DFT results

CaRhIn4 in Pmma, (100) surface, ending in half a plane of In over In and CaRhIn
functional: r²SCAN
surface energy: 1.0 J/m²

Cd2SeS in P3m1, (10-10) surface, ending in CdSe over CdS, from the bulk band edges
functional: HSE06
ionization potential: 6.4 eV

CaMnSi in P4/nmm, no. 129, (001) facet, outermost layer Ca, subsurface Si, from the bulk band edges
functional: r²SCAN
electron affinity: 2.2 eV

Cs$_2$LiVO$_4$ in Cmc2$_1$, no. 36, (041) facet, outermost layer Cs, subsurface O, CsLi, 2 O, Li and V, from the bulk band edges
functional: HSE06
electron affinity: -0.5 eV